a Si dangling bond (backed by two C and one N) with added F near the interface of nitrided SiO2 on 4H-SiC(11-20), 0.7 Å into the 4H-SiC from interface 1 / HISS (remark: one site in one model; shallow levels aren't counted; a lower structure may be missing) / stable charge state q for all Fermi levels in the 4H-SiC gap: 0.00 e